Computed values

hybrid DFT (HSE06) run on RbSrH2F [P4/mmm] finished: frequency of the lowest Γ-point optical mode (negative values denote imaginary frequencies) = -36.16 cm⁻¹
PBEsol+SOC run on La2FeZnO6 [R-3], under an applied pressure of 10 GPa finished: net spin moment = 0.20 μB per atom